a free-standing (001) film of 6 cation layers cut from polar orthorhombic (Pca21) HfO2, polar axis c, 1×2 cell, with 2 × (OH⁻ added on the positive face and H⁺ added on the negative face), doped with 1 Be for Hf and 1 O vacancy per 52 Å² cell, dopants in the outermost cation layer at the polarization's positive face by PBEsol on r²SCAN+rVV10 geometries (remark: the same calculation in r2SCAN+rVV10 missed its lab check; includes a lasting rearrangement of the host; the doped film is only metastable with the dopants in the middle) -> segregation energy from the film's middle (negative if favorable) -1.138 eV per Be